We ran r²SCAN on MgSeTeZn (space group No. 160) and found that its net magnetic moment μ is 0.00 μB/atom.